DFT results

Compound	Case	Method	Remark	Result
Al at the Σ11 (113)[1-10] symmetric tilt grain boundary in fcc Ir	substituting for Ir, 2.72 solute atoms per nm²	r2SCAN + Landauer transport	this method missed its lab check on pure metals' clean boundaries; may not be converged	specific resistance added to the clean boundary's 0.193 fΩ m²; specific resistance 0.477 fΩ m²; mean electron reflection probability 49.3 %; Landauer conductance per area 1.033 ×10¹⁵ S/m²
Σ = 13 (320)[001] symmetrical tilt grain boundary decorated with carbon in face-centred cubic Cu	solute in interstitial positions, 4.34 per nm² of boundary area	PBEsol + Landauer transport	the same calculation in r2SCAN missed its lab check on pure metals' clean boundaries; may not be converged	specific resistance added to the clean boundary's 0.51 fΩ m²; specific resistance 0.626 fΩ m²; mean electron reflection probability 42.2 %; Landauer conductance per area 0.6745 ×10¹⁵ S/m²
Cl_Si substitutional defect at the (101) twin boundary of MnP-type NiSi	GB solute coverage = 1.98 atoms nm⁻²	LAK + Landauer transport	the same calculation in r2SCAN missed its lab check on pure metals' clean boundaries; a lower structure may exist; the solute changed the boundary's structure; may not be converged	specific resistance added to the clean boundary's 0.82 fΩ m²; specific resistance 2.57 fΩ m²; mean electron reflection probability 61.4 %; Landauer conductance per area 0.2388 ×10¹⁵ S/m²
Si at the Σ5 [001] symmetric tilt grain boundary with (210) boundary plane in fcc Rh	substitutional solute on the Rh site, 3.1 atoms nm⁻²	LAK + Landauer transport	the same calculation in r2SCAN missed its lab check on pure metals' clean boundaries; the solute changed the boundary's structure; may not be converged	specific resistance added to the clean boundary's 0.226 fΩ m²; specific resistance 0.528 fΩ m²; mean electron reflection probability 55.6 %; Landauer conductance per area 1.053 ×10¹⁵ S/m²
interstitial C at the asymmetric 35.4° grain boundary (1 -4 1)/(-11 -4 5) (Σ27) in bcc W	site ranked 1 of 77 from the most stable by a learned potential, 0.78 solute atoms per nm²	LAK + Landauer transport	the same calculation in r2SCAN missed its lab check on pure metals' clean boundaries; the solute changed the boundary's structure	specific resistance added to the clean boundary's 0.075 fΩ m²; specific resistance 1.73 fΩ m²; mean electron reflection probability (incident from the (1 -4 1) grain) 57.3 %; mean electron reflection probability (incident from the (-11 -4 5) grain) 55.6 %; Landauer conductance per area 0.3261 ×10¹⁵ S/m²
substitutional Si on Ru sites at the Σ3 (112)[1-10] STGB in CsCl-structured RuAl	GB solute coverage = 4.59 atoms nm⁻²	PBEsol + Landauer transport	the same calculation in r2SCAN missed its lab check on pure metals' clean boundaries; the solute changed the boundary's structure; may not be converged	specific resistance added to the clean boundary's 1.34 fΩ m²; specific resistance 1.96 fΩ m²; mean electron reflection probability 72.9 %; Landauer conductance per area 0.3711 ×10¹⁵ S/m²
substitutional Ta on Al sites at the Σ3 (112)[1-10] STGB in CsCl-structured NiAl	GB solute coverage = 2.49 atoms nm⁻²	r2SCAN + Landauer transport	this method missed its lab check on pure metals' clean boundaries; may not be converged	specific resistance added to the clean boundary's 0.371 fΩ m²; specific resistance 0.661 fΩ m²; mean electron reflection probability 40.9 %; Landauer conductance per area 0.6184 ×10¹⁵ S/m²
Ta impurity in a Σ13 [001](510) symmetric tilt boundary of BCC Mo	substitutional solute on the Mo site, 3.95 atoms nm⁻²	PBEsol + Landauer transport	the same calculation in r2SCAN missed its lab check on pure metals' clean boundaries; may not be converged	specific resistance added to the clean boundary's 0.012 fΩ m²; specific resistance 0.572 fΩ m²; mean electron reflection probability 42.1 %; Landauer conductance per area 0.7366 ×10¹⁵ S/m²
Ta impurity at the hcp Ru (11-21)[1-100] symmetric tilt GB	substitutional solute on the Ru site, 4.77 atoms nm⁻²	r2SCAN + Landauer transport	this method missed its lab check on pure metals' clean boundaries; may not be converged	specific resistance added to the clean boundary's 0.215 fΩ m²; specific resistance 0.611 fΩ m²; mean electron reflection probability 49.0 %; Landauer conductance per area 0.8019 ×10¹⁵ S/m²
Mn substituting for Ti at the (011) twin boundary in C54 TiSi2	3.53 solute atoms per nm², with a the shortest axis and c the longest	PBEsol + Landauer transport	the same calculation in r2SCAN missed its lab check on pure metals' clean boundaries; the solute hardly binds there; the solute's site lies off the boundary plane; what a magnetic solute adds depends strongly on the functional; the functionals differ on the solute's moment; may not be converged; its magnetic state is unsure	specific resistance added to the clean boundary's 1.37 fΩ m²; specific resistance 2.15 fΩ m²; mean electron reflection probability 56.8 %; Landauer conductance per area 0.2638 ×10¹⁵ S/m²
Mo substituting for Si at the asymmetric 60° grain boundary (-9 3 4)/(-5 -1 20) in C11b MoSi2	lowest-energy configuration found, 1.66 antisites/nm²	r2SCAN + Landauer transport	this method missed its lab check on pure metals' clean boundaries; includes any change in the boundary's own structure; a lower structure may exist; sensitive to the cell, as the crystal has few channels	specific resistance added to the clean boundary's -1.3 fΩ m²
Cu substituting for Al at the asymmetric 31° grain boundary (-5 -3 4)/(-3 2 1) in θ-CuAl2	lowest-energy configuration found, 1.81 antisites/nm²	LAK + Landauer transport	the same calculation in r2SCAN missed its lab check on pure metals' clean boundaries; includes any change in the boundary's own structure	specific resistance added to the clean boundary's 0.046 fΩ m²
Ti at the Σ11 (113)[1-10] symmetric tilt grain boundary in fcc Al	substitutional solute on the Al site, 2.52 atoms nm⁻²	r2SCAN + Landauer transport	this method missed its lab check on pure metals' clean boundaries; may not be converged	specific resistance added to the clean boundary's 0.267 fΩ m²; specific resistance 0.613 fΩ m²; mean electron reflection probability 46.9 %; Landauer conductance per area 0.7642 ×10¹⁵ S/m²
Cl substituting for Sc at the Σ11 (113)[1-10] symmetric tilt grain boundary in L12 Al3Sc	1.81 solute atoms per nm²	r2SCAN + Landauer transport	this method missed its lab check on pure metals' clean boundaries; may not be converged	specific resistance added to the clean boundary's 0.1 fΩ m²; specific resistance 1.84 fΩ m²; mean electron reflection probability 51.3 %; Landauer conductance per area 0.2789 ×10¹⁵ S/m²
interstitial F at the Σ11 (113)[1-10] symmetric tilt grain boundary in fluorite CoSi2	2.13 solute atoms per nm²	r2SCAN + Landauer transport	this method missed its lab check on pure metals' clean boundaries; may not be converged	specific resistance added to the clean boundary's -0.28 fΩ m²; specific resistance 1.71 fΩ m²; mean electron reflection probability 57.8 %; Landauer conductance per area 0.3386 ×10¹⁵ S/m²